Compound  Space group  Case  Theory  La–O distance to the 2 nearest O neighbors [angstrom]  Spring constant along the La–O axis for each of the 2 nearest O atoms [eV/Å²]  Interatomic distance r(La–O) to the 3rd through 4th closest O atoms [angstrom]  k<sub>stretch</sub>(La–O) for the 3rd–4th nearest O [eV/Å²]  La–O distance (5th to 6th nearest O atoms) [angstrom]  Radial spring constant between lanthanum and the 5th to 6th closest oxygen atoms [eV/Å²]
bixbyite diindium trioxide  Ia-3  La substitutional on In, In(C2) site, q = +2  HSE06  2.30  6.9  2.32  5.7  2.33  6.7